First-principles data

crystal & case & theory & remark & quadrupole coupling C_Q of ¹⁷O [MHz] & field-gradient asymmetry η \\
\hline
low-density amorphous InGaZnO$_{4}$ (5.24 g/cm³) & O atom (bonded to 2 Ga and 1 Zn; 3.64 Å from the defect) at interstitial H (charge +1; as a hydroxyl; nearest metals Ga at 2.5 Å, Zn at 2.5 Å, Zn at 2.9 Å, In at 3.1 Å and In at 3.4 Å) & DFT-r2SCAN & such values missed their lab check; a learned potential made the glass & 3.51 & 0.75 \\